Computed values

r2SCAN run on amorphous InGaZnO4 (cooled at 270 K/ps), In atom (neighbours O at 2.15, 2.26, 2.30 and 2.31 Å; nearest metal Zn at 3.13 Å; 3.27 Å from the defect) with the most spin in its sphere at an O vacancy holding one H (charge 0; as H on metal; the missing O was bonded to 2 In and 1 Ga; nearest metals Ga at 1.7 Å, In at 2.3 Å, In at 3.3 Å, Ga at 3.5 Å and Zn at 3.7 Å) (remark: a learned potential made the glass; this form is never the stable one in HSE06) finished: net s spin on the atom (in its PAW sphere) = 0.222 electrons, net p spin on the atom (in its PAW sphere) = 0.084 electrons, net d spin on the atom (in its PAW sphere) = -0.002 electrons